Calculated properties

* a-InGaO (In:Ga = 1:5), O atom (neighbours Ga at 1.85 Å (which has 5 O), Ga at 1.87 Å (4 O), Ga at 1.98 Å (5 O)), defect-free, melt-quenched sample 5, broadened by 1 eV, energy scale aligned to the experimental peak of ZnO: LAK with a full core hole on r2SCAN geometries (remark: such values missed their lab check; a learned potential made the glass) O K-edge absorption onset at a cross section of 0.25 Mb 532.55 eV, centre of gravity of the oxygen K-edge X-ray absorption spectrum over 528–548 eV 539.03 eV, energy of the 1st of 2 peaks in the oxygen K-edge X-ray absorption spectrum 534.8 eV, energy position of oxygen K-edge XANES peak 2 of 2 539.5 eV
* a-GaZnO (Ga:Zn = 1:2), O atom (neighbours Ga at 1.89 Å (which has 4 O), Zn at 1.99 Å (4 O), Zn at 2.00 Å (4 O), Zn at 2.11 Å (4 O)), defect-free, melt-quenched sample 6, broadened by 1 eV, energy scale aligned to the experimental peak of ZnO: r2SCAN with a full core hole (remark: such values missed their lab check; a learned potential made the glass) O K-edge absorption onset at a cross section of 0.25 Mb 532.57 eV, centre of gravity of the oxygen K-edge X-ray absorption spectrum over 528–548 eV 538.58 eV, energy of the 1st of 3 peaks in the oxygen K-edge X-ray absorption spectrum 534.2 eV, energy position of oxygen K-edge XANES peak 2 of 3 536.2 eV, position of the 3rd of 3 oxygen K-edge X-ray absorption peaks 546.1 eV
* amorphous In-Ga-Zn oxide (In:Ga:Zn = 2:2:1), O atom (neighbours Ga at 1.88 Å (which has 4 O), Ga at 1.90 Å (4 O), In at 2.12 Å (6 O)), defect-free, quenched sample 7, 1 eV broadening, energy scale calibrated to ZnO's measured peak: LAK with a full core hole on r2SCAN geometries (remark: such values missed their lab check; a learned potential made the glass) O K-edge absorption onset at a cross section of 0.25 Mb 532.56 eV, centre of gravity of the oxygen K-edge X-ray absorption spectrum over 528–548 eV 538.45 eV, energy of the 1st of 3 peaks in the oxygen K-edge X-ray absorption spectrum 534.2 eV, energy position of oxygen K-edge XANES peak 2 of 3 536.7 eV, position of the 3rd of 3 oxygen K-edge X-ray absorption peaks 543.4 eV
* low-density amorphous InGaZnO4 (5.24 g/cm³), O atom (neighbours Ga at 1.89 Å (which has 4 O), In at 2.25 Å (5 O), In at 2.29 Å (5 O), In at 2.36 Å (5 O); 2.66 Å from the defect) at an O vacancy (charge +2; the missing O was bonded to 1 In, 1 Ga and 1 Zn; nearest metals In at 2.2 Å, Zn at 2.7 Å, Ga at 2.8 Å, Zn at 3.0 Å and Zn at 3.2 Å), 1 eV broadening applied, energy calibrant: measured ZnO peak: r2SCAN with a full core hole (remark: such values missed their lab check; a learned potential made the glass) O K-edge absorption onset at a cross section of 0.25 Mb 531.29 eV, centre of gravity of the oxygen K-edge X-ray absorption spectrum over 528–548 eV 538.40 eV, energy of the 1st of 4 peaks in the oxygen K-edge X-ray absorption spectrum 532.3 eV, energy position of oxygen K-edge XANES peak 2 of 4 536.3 eV, position of the 3rd of 4 oxygen K-edge X-ray absorption peaks 539.7 eV, 4th peak energy in O K-XANES (of 4 peaks) 543.3 eV
* amorphous indium gallium zinc oxide with an atomic ratio of In:Ga:Zn = 2:1:3, O atom (of a hydroxyl; neighbours In at 2.20 Å (which has 5 O), Zn at 2.26 Å (5 O), In at 2.40 Å (6 O); H at 1.005 Å; 1.0 Å from the defect) at interstitial H (charge +1; as a hydroxyl; nearest metals In at 2.5 Å, In at 2.6 Å, Ga at 2.6 Å, Zn at 2.7 Å and In at 2.7 Å), 1 eV broadening applied, energy calibrant: measured ZnO peak: r2SCAN with a full core hole (remark: such values missed their lab check; a learned potential made the glass) O K-edge absorption onset at a cross section of 0.25 Mb 532.90 eV, centre of gravity of the oxygen K-edge X-ray absorption spectrum over 528–548 eV 539.07 eV, energy of the 1st of 2 peaks in the oxygen K-edge X-ray absorption spectrum 534.2 eV, energy position of oxygen K-edge XANES peak 2 of 2 538.8 eV
* amorphous In-Ga-Zn oxide (In:Ga:Zn = 3:2:1), O atom (of a hydroxyl; neighbours In at 2.07 Å (which has 5 O), In at 2.14 Å (6 O); H at 0.976 Å; 0.98 Å from the defect) at interstitial H (charge +1; as a hydroxyl; nearest metals In at 2.6 Å, Ga at 2.6 Å, In at 2.8 Å, In at 3.1 Å and In at 3.1 Å), 1 eV broadening, energy scale calibrated to ZnO's measured peak: r2SCAN with a full core hole (remark: such values missed their lab check; a learned potential made the glass; includes a lasting rearrangement of the glass) O K-edge absorption onset at a cross section of 0.25 Mb 533.03 eV, centre of gravity of the oxygen K-edge X-ray absorption spectrum over 528–548 eV 539.33 eV, energy of the 1st of 2 peaks in the oxygen K-edge X-ray absorption spectrum 538.5 eV, energy position of oxygen K-edge XANES peak 2 of 2 546.4 eV
* a-GaZnO (Ga:Zn = 1:5), O atom (neighbours Ga at 1.88 Å (which has 4 O), Zn at 1.96 Å (4 O), Zn at 2.09 Å (4 O), Zn at 2.18 Å (4 O); 2.66 Å from the defect) at an O vacancy (charge +2; the missing O was bonded to 1 Ga and 2 Zn; nearest metals Zn at 2.3 Å, Zn at 2.6 Å, Zn at 2.7 Å, Zn at 2.7 Å and Ga at 3.1 Å), 1 eV broadening applied, energy calibrant: measured ZnO peak: r2SCAN with a full core hole (remark: such values missed their lab check; a learned potential made the glass; includes a lasting rearrangement of the glass) O K-edge absorption onset at a cross section of 0.25 Mb 531.95 eV, centre of gravity of the oxygen K-edge X-ray absorption spectrum over 528–548 eV 538.60 eV, energy of the 1st of 3 peaks in the oxygen K-edge X-ray absorption spectrum 533.4 eV, energy position of oxygen K-edge XANES peak 2 of 3 535.1 eV, position of the 3rd of 3 oxygen K-edge X-ray absorption peaks 542.6 eV
* amorphous In2O3, O atom (neighbours In at 2.13 Å (which has 6 O), In at 2.15 Å (6 O), In at 2.21 Å (6 O), In at 2.46 Å (6 O)), defect-free, quenched sample 7, 1 eV broadening, energy scale calibrated to ZnO's measured peak: LAK with a full core hole on r2SCAN geometries (remark: such values missed their lab check; a learned potential made the glass) O K-edge absorption onset at a cross section of 0.25 Mb 531.66 eV, centre of gravity of the oxygen K-edge X-ray absorption spectrum over 528–548 eV 538.15 eV, energy of the 1st of 3 peaks in the oxygen K-edge X-ray absorption spectrum 533.4 eV, energy position of oxygen K-edge XANES peak 2 of 3 538.6 eV, position of the 3rd of 3 oxygen K-edge X-ray absorption peaks 543.9 eV
* amorphous In-Ga-Zn oxide (In:Ga:Zn = 1:3:2), O atom (neighbours Ga at 1.87 Å (which has 4 O), Zn at 2.02 Å (5 O), Zn at 2.04 Å (4 O)), defect-free, quenched sample 7, 1 eV broadening, energy scale calibrated to ZnO's measured peak: LAK with a full core hole on r2SCAN geometries (remark: such values missed their lab check; a learned potential made the glass) O K-edge absorption onset at a cross section of 0.25 Mb 531.88 eV, centre of gravity of the oxygen K-edge X-ray absorption spectrum over 528–548 eV 538.67 eV, energy of the 1st of 6 peaks in the oxygen K-edge X-ray absorption spectrum 533.8 eV, energy position of oxygen K-edge XANES peak 2 of 6 537.0 eV, position of the 3rd of 6 oxygen K-edge X-ray absorption peaks 539.2 eV, 4th peak energy in O K-XANES (of 6 peaks) 541.5 eV
* amorphous indium gallium zinc oxide with an atomic ratio of In:Ga:Zn = 1:1:2, O atom (of a hydroxyl; neighbours Zn at 1.99 Å (which has 4 O), In at 2.27 Å (6 O), In at 2.36 Å (6 O); H at 0.967 Å; 0.97 Å from the defect) at interstitial H (charge +1; as a hydroxyl; nearest metals Zn at 2.4 Å, In at 2.6 Å, In at 2.7 Å, Zn at 2.9 Å and Zn at 3.0 Å), 1 eV broadening applied, energy calibrant: measured ZnO peak: r2SCAN with half a core hole (remark: such values missed their lab check; a learned potential made the glass) O K-edge absorption onset at a cross section of 0.25 Mb 533.44 eV, centre of gravity of the oxygen K-edge X-ray absorption spectrum over 528–548 eV 539.96 eV, energy of the 1st of 4 peaks in the oxygen K-edge X-ray absorption spectrum 535.6 eV, energy position of oxygen K-edge XANES peak 2 of 4 540.0 eV, position of the 3rd of 4 oxygen K-edge X-ray absorption peaks 542.3 eV, 4th peak energy in O K-XANES (of 4 peaks) 546.2 eV
* amorphous In-Zn oxide (In:Zn = 2:1), O atom (neighbours Zn at 2.05 Å (which has 4 O), In at 2.05 Å (5 O), Zn at 2.07 Å (4 O), In at 2.28 Å (5 O); 2.5 Å from the defect) at an O vacancy (charge +2; the missing O was bonded to 1 In and 3 Zn; nearest metals Zn at 2.0 Å, Zn at 2.0 Å, Zn at 2.3 Å, In at 2.7 Å and In at 3.3 Å), 1 eV broadening, energy scale calibrated to ZnO's measured peak: LAK with a full core hole on r2SCAN geometries (remark: such values missed their lab check; a learned potential made the glass) O K-edge absorption onset at a cross section of 0.25 Mb 531.11 eV, centre of gravity of the oxygen K-edge X-ray absorption spectrum over 528–548 eV 538.15 eV, energy of the 1st of 3 peaks in the oxygen K-edge X-ray absorption spectrum 534.0 eV, energy position of oxygen K-edge XANES peak 2 of 3 535.8 eV, position of the 3rd of 3 oxygen K-edge X-ray absorption peaks 544.2 eV
* amorphous In-Ga-Zn oxide (In:Ga:Zn = 1:4:1), O atom (neighbours Ga at 1.85 Å (which has 4 O), Zn at 2.01 Å (4 O), In at 2.13 Å (6 O), Zn at 2.28 Å (4 O)), defect-free, quenched sample 1, 1 eV broadening, energy scale calibrated to ZnO's measured peak: LAK with a full core hole on r2SCAN geometries (remark: such values missed their lab check; a learned potential made the glass) O K-edge absorption onset at a cross section of 0.25 Mb 532.22 eV, centre of gravity of the oxygen K-edge X-ray absorption spectrum over 528–548 eV 538.63 eV, energy of the 1st of 2 peaks in the oxygen K-edge X-ray absorption spectrum 533.7 eV, energy position of oxygen K-edge XANES peak 2 of 2 540.8 eV
* a-InGaO (In:Ga = 2:1), O atom (neighbours Ga at 1.81 Å (which has 4 O), Ga at 1.96 Å (5 O), In at 2.08 Å (6 O)), defect-free, melt-quenched sample 1, broadened by 1 eV, energy scale aligned to the experimental peak of ZnO: r2SCAN with a full core hole (remark: such values missed their lab check; a learned potential made the glass) O K-edge absorption onset at a cross section of 0.25 Mb 532.02 eV, centre of gravity of the oxygen K-edge X-ray absorption spectrum over 528–548 eV 538.73 eV, energy of the 1st of 2 peaks in the oxygen K-edge X-ray absorption spectrum 533.8 eV, energy position of oxygen K-edge XANES peak 2 of 2 540.0 eV
* amorphous In-Ga-Zn oxide (In:Ga:Zn = 2:1:2), mean spectrum of 8 random O atoms, defect-free, quenched sample 5, 1 eV broadening, energy scale calibrated to ZnO's measured peak: r2SCAN with a full core hole (remark: such values missed their lab check; a learned potential made the glass) O K-edge absorption onset at a cross section of 0.25 Mb 531.84 eV, centre of gravity of the oxygen K-edge X-ray absorption spectrum over 528–548 eV 538.48 eV, position of the only O K-edge absorption peak 534.0 eV
* a-InGaO (In:Ga = 1:2), O atom (neighbours Ga at 1.86 Å (which has 4 O), In at 2.02 Å (4 O), In at 2.34 Å (5 O); 1.7 Å from the defect) at an O vacancy (charge +2; the missing O was bonded to 2 In and 1 Ga; nearest metals In at 1.6 Å, Ga at 2.6 Å, In at 2.6 Å, Ga at 3.1 Å and Ga at 3.6 Å), 1 eV broadening applied, energy calibrant: measured ZnO peak: r2SCAN with half a core hole (remark: such values missed their lab check; a learned potential made the glass; includes a lasting rearrangement of the glass) O K-edge absorption onset at a cross section of 0.25 Mb 531.13 eV, centre of gravity of the oxygen K-edge X-ray absorption spectrum over 528–548 eV 538.54 eV, energy of the 1st of 3 peaks in the oxygen K-edge X-ray absorption spectrum 532.4 eV, energy position of oxygen K-edge XANES peak 2 of 3 535.1 eV, position of the 3rd of 3 oxygen K-edge X-ray absorption peaks 542.1 eV
* amorphous In-Ga-Zn oxide (In:Ga:Zn = 1:3:6), O atom (neighbours Ga at 1.93 Å (which has 4 O), Zn at 1.97 Å (4 O), Zn at 1.99 Å (3 O), In at 2.16 Å (5 O); 2.54 Å from the defect) at an O vacancy (charge +2; the missing O was bonded to 1 Ga and 3 Zn; nearest metals Zn at 2.0 Å, Zn at 2.5 Å, Zn at 2.8 Å, Zn at 2.8 Å and Ga at 3.0 Å), 1 eV broadening, energy scale calibrated to ZnO's measured peak: r2SCAN with a full core hole (remark: such values missed their lab check; a learned potential made the glass; includes a lasting rearrangement of the glass) O K-edge absorption onset at a cross section of 0.25 Mb 532.72 eV, centre of gravity of the oxygen K-edge X-ray absorption spectrum over 528–548 eV 538.61 eV, energy of the 1st of 3 peaks in the oxygen K-edge X-ray absorption spectrum 534.2 eV, energy position of oxygen K-edge XANES peak 2 of 3 538.1 eV, position of the 3rd of 3 oxygen K-edge X-ray absorption peaks 544.7 eV
* amorphous In-Ga-Zn oxide (In:Ga:Zn = 3:1:2), O atom (neighbours Zn at 1.99 Å (which has 4 O), In at 2.14 Å (6 O), In at 2.23 Å (6 O), In at 2.25 Å (5 O)), defect-free, quenched sample 5, 1 eV broadening, energy scale calibrated to ZnO's measured peak: r2SCAN with half a core hole (remark: such values missed their lab check; a learned potential made the glass) O K-edge absorption onset at a cross section of 0.25 Mb 531.42 eV, centre of gravity of the oxygen K-edge X-ray absorption spectrum over 528–548 eV 538.64 eV, energy of the 1st of 3 peaks in the oxygen K-edge X-ray absorption spectrum 533.3 eV, energy position of oxygen K-edge XANES peak 2 of 3 538.6 eV, position of the 3rd of 3 oxygen K-edge X-ray absorption peaks 546.2 eV
* amorphous In-Zn oxide (In:Zn = 1:5), O atom (neighbours Zn at 1.94 Å (which has 4 O), Zn at 1.99 Å (4 O), Zn at 2.10 Å (5 O), In at 2.15 Å (6 O); 3.1 Å from the defect) at an O vacancy (charge +2; the missing O was bonded to 4 Zn; nearest metals Zn at 2.2 Å, Zn at 2.2 Å, Zn at 2.3 Å, Zn at 2.6 Å and In at 2.9 Å), 1 eV broadening, energy scale calibrated to ZnO's measured peak: LAK with a full core hole on r2SCAN geometries (remark: such values missed their lab check; a learned potential made the glass) O K-edge absorption onset at a cross section of 0.25 Mb 531.72 eV, centre of gravity of the oxygen K-edge X-ray absorption spectrum over 528–548 eV 538.51 eV, energy of the 1st of 2 peaks in the oxygen K-edge X-ray absorption spectrum 534.3 eV, energy position of oxygen K-edge XANES peak 2 of 2 539.5 eV
* a-GaZnO (Ga:Zn = 1:1), O atom (neighbours Ga at 1.85 Å (which has 4 O), Ga at 1.89 Å (4 O), Ga at 1.98 Å (3 O); 3.07 Å from the defect) at an O vacancy (charge 0; the missing O was bonded to 1 Ga and 3 Zn; nearest metals Zn at 1.6 Å, Ga at 1.6 Å, Zn at 1.8 Å, Ga at 3.0 Å and Zn at 3.0 Å), 1 eV broadening applied, energy calibrant: measured ZnO peak: LAK with a full core hole on r2SCAN geometries (remark: such values missed their lab check; a learned potential made the glass) O K-edge absorption onset at a cross section of 0.25 Mb 532.64 eV, centre of gravity of the oxygen K-edge X-ray absorption spectrum over 528–548 eV 538.64 eV, energy of the 1st of 2 peaks in the oxygen K-edge X-ray absorption spectrum 535.5 eV, energy position of oxygen K-edge XANES peak 2 of 2 537.5 eV
* amorphous indium gallium zinc oxide with an atomic ratio of In:Ga:Zn = 2:3:1, O atom (neighbours Ga at 1.82 Å (which has 3 O), Zn at 1.97 Å (4 O), In at 2.26 Å (6 O); 1.74 Å from the defect) at an O vacancy (charge 0; the missing O was bonded to 1 In, 1 Ga and 1 Zn; nearest metals Ga at 1.4 Å, Zn at 2.0 Å, In at 2.0 Å, In at 3.3 Å and Zn at 3.4 Å), 1 eV broadening applied, energy calibrant: measured ZnO peak: r2SCAN with a full core hole (remark: such values missed their lab check; a learned potential made the glass) O K-edge absorption onset at a cross section of 0.25 Mb 531.46 eV, centre of gravity of the oxygen K-edge X-ray absorption spectrum over 528–548 eV 538.47 eV, energy of the 1st of 3 peaks in the oxygen K-edge X-ray absorption spectrum 532.7 eV, energy position of oxygen K-edge XANES peak 2 of 3 534.6 eV, position of the 3rd of 3 oxygen K-edge X-ray absorption peaks 541.0 eV
* amorphous indium gallium zinc oxide with an atomic ratio of In:Ga:Zn = 5:1:6, random O atom, non-defective: r2SCAN with half a core hole (remark: such values missed their lab check; a learned potential made the glass) mean O K-edge absorption threshold energy over the 10 sites coordinated to 3 In and 1 Zn (defined at 0.25 Mb, 1 eV broadening, energy axis calibrated on the measured ZnO peak) 531.41 eV, mean O K-edge absorption onset over the 3 sites bonded to 4 In (cross-section threshold 0.25 Mb, 1 eV broadening, calibrated to the measured ZnO peak) 531.28 eV, arithmetic mean of the oxygen K-edge onsets of the 5 sites with bonds to 1 indium, 1 gallium and 2 zinc atoms (defined at 0.25 Mb, 1 eV spectral broadening, energy axis calibrated with the measured ZnO peak) 532.13 eV, mean O K-edge absorption threshold energy over the 3 sites coordinated to 1 In and 2 Zn (defined at 0.25 Mb, 1 eV broadening, energy axis calibrated on the measured ZnO peak) 531.37 eV, mean O K-edge absorption threshold energy over the 7 sites coordinated to 1 In and 3 Zn (defined at 0.25 Mb, 1 eV broadening, energy axis calibrated on the measured ZnO peak) 531.66 eV, mean O K-edge absorption onset over the 3 sites bonded to 4 Zn (cross-section threshold 0.25 Mb, 1 eV broadening, calibrated to the measured ZnO peak) 532.05 eV
* a-GaZnO (Ga:Zn = 2:1), hydroxyl's O at interstitial H (charge +1): r2SCAN with a full core hole (remark: such values missed their lab check; a learned potential made the glass; some sites include a lasting rearrangement of the glass) mean O K-edge absorption threshold energy over the 8 sites coordinated to 1 Ga and 2 Zn (defined at 0.25 Mb, 1 eV broadening, energy axis calibrated on the measured ZnO peak) 534.18 eV, 32-site mean of the normalised first moment M_1/M_0 of the O K-edge XAS (528–548 eV integration window, 1 eV broadening, calibrated against the measured ZnO peak) 539.68 eV, lowest of 32 site-resolved oxygen K-edge absorption centroids (taken from 528 to 548 eV, spectra broadened by 1 eV and calibrated to the experimental ZnO peak) 539.22 eV, O K-edge XANES centroid energy (max. of 32 sites, range 528–548 eV, broadening 1 eV, calibrated to the expt. ZnO peak) 540.18 eV, O K-edge NEXAFS centroid variability between sites (1 SD, n = 32) 0.26 eV, site-averaged O K-edge XANES centroid for O coordinated by 2 Ga (12 sites, range 528–548 eV, broadening 1 eV, aligned to the experimental ZnO peak) 539.77 eV
* a-GaZnO (Ga:Zn = 5:1), O atom (neighbours Ga at 1.83 Å (which has 4 O), Ga at 1.93 Å (5 O), Ga at 1.94 Å (5 O)), defect-free, melt-quenched sample 8, broadened by 1 eV, energy scale aligned to the experimental peak of ZnO: LAK with a full core hole on r2SCAN geometries (remark: such values missed their lab check; a learned potential made the glass) O K-edge absorption onset at a cross section of 0.25 Mb 532.68 eV, centre of gravity of the oxygen K-edge X-ray absorption spectrum over 528–548 eV 539.22 eV, energy of the 1st of 2 peaks in the oxygen K-edge X-ray absorption spectrum 534.6 eV, energy position of oxygen K-edge XANES peak 2 of 2 540.9 eV
* a-InZnO (In:Zn = 5:1), O atom (neighbours Zn at 2.09 Å (which has 4 O), In at 2.11 Å (5 O), In at 2.16 Å (5 O), In at 2.21 Å (6 O)), defect-free, melt-quenched sample 6, broadened by 1 eV, energy scale aligned to the experimental peak of ZnO: LAK with a full core hole on r2SCAN geometries (remark: such values missed their lab check; a learned potential made the glass) O K-edge absorption onset at a cross section of 0.25 Mb 531.79 eV, centre of gravity of the oxygen K-edge X-ray absorption spectrum over 528–548 eV 538.03 eV, energy of the 1st of 2 peaks in the oxygen K-edge X-ray absorption spectrum 533.5 eV, energy position of oxygen K-edge XANES peak 2 of 2 535.2 eV
* a-InZnO (In:Zn = 1:1), O atom (of a hydroxyl; neighbours In at 2.26 Å (which has 5 O), In at 2.27 Å (6 O), In at 2.37 Å (6 O); H at 0.978 Å; 0.98 Å from the defect) at interstitial H (charge +1; as a hydroxyl; nearest metals In at 2.6 Å, In at 2.7 Å, In at 2.7 Å, In at 2.8 Å and In at 2.9 Å), 1 eV broadening applied, energy calibrant: measured ZnO peak: r2SCAN with a full core hole (remark: such values missed their lab check; a learned potential made the glass) O K-edge absorption onset at a cross section of 0.25 Mb 533.27 eV, centre of gravity of the oxygen K-edge X-ray absorption spectrum over 528–548 eV 538.90 eV, energy of the 1st of 2 peaks in the oxygen K-edge X-ray absorption spectrum 535.0 eV, energy position of oxygen K-edge XANES peak 2 of 2 538.5 eV
* amorphous indium gallium zinc oxide with an atomic ratio of In:Ga:Zn = 2:1:1, O atom (neighbours Ga at 1.85 Å (which has 3 O), Zn at 1.93 Å (5 O), In at 2.07 Å (5 O); 2.33 Å from the defect) at an O vacancy (charge 0; the missing O was bonded to 1 In and 2 Ga; nearest metals Ga at 1.1 Å, Ga at 1.7 Å, In at 2.6 Å, In at 3.0 Å and Zn at 3.3 Å), 1 eV broadening applied, energy calibrant: measured ZnO peak: r2SCAN with a full core hole (remark: such values missed their lab check; a learned potential made the glass) O K-edge absorption onset at a cross section of 0.25 Mb 530.87 eV, centre of gravity of the oxygen K-edge X-ray absorption spectrum over 528–548 eV 538.94 eV, energy of the 1st of 5 peaks in the oxygen K-edge X-ray absorption spectrum 531.6 eV, energy position of oxygen K-edge XANES peak 2 of 5 534.7 eV, position of the 3rd of 5 oxygen K-edge X-ray absorption peaks 537.2 eV, 4th peak energy in O K-XANES (of 5 peaks) 539.3 eV
* amorphous In-Ga-Zn oxide (In:Ga:Zn = 4:2:3), O atom (of a hydroxyl; neighbours In at 2.13 Å (which has 5 O), Zn at 2.16 Å (4 O), In at 2.22 Å (5 O); H at 0.976 Å; 0.98 Å from the defect) at interstitial H (charge +1; as a hydroxyl; nearest metals In at 2.6 Å, In at 2.7 Å, Zn at 2.9 Å, In at 3.2 Å and In at 3.3 Å), 1 eV broadening, energy scale calibrated to ZnO's measured peak: r2SCAN with half a core hole (remark: such values missed their lab check; a learned potential made the glass) O K-edge absorption onset at a cross section of 0.25 Mb 533.27 eV, centre of gravity of the oxygen K-edge X-ray absorption spectrum over 528–548 eV 540.12 eV, energy of the 1st of 3 peaks in the oxygen K-edge X-ray absorption spectrum 534.9 eV, energy position of oxygen K-edge XANES peak 2 of 3 539.4 eV, position of the 3rd of 3 oxygen K-edge X-ray absorption peaks 544.0 eV
* amorphous indium gallium zinc oxide with an atomic ratio of In:Ga:Zn = 4:1:1, mean spectrum of 8 random O atoms, defect-free, melt-quenched sample 6, broadened by 1 eV, energy scale aligned to the experimental peak of ZnO: LAK with a full core hole on r2SCAN geometries (remark: such values missed their lab check; a learned potential made the glass) O K-edge absorption onset at a cross section of 0.25 Mb 531.80 eV, centre of gravity of the oxygen K-edge X-ray absorption spectrum over 528–548 eV 538.27 eV, position of the only O K-edge absorption peak 534.1 eV